Compound	System	Method	Remark	Quintet-to-singlet electronic energy change [eV]
gaseous RuOF⁻	quintet, anion of: fluorooxoruthenium	r²SCAN-D4//ωB97X-D3(BJ)	the singlet is spin-contaminated, so the true gap may differ much; a ground state's spin is unsure	0.08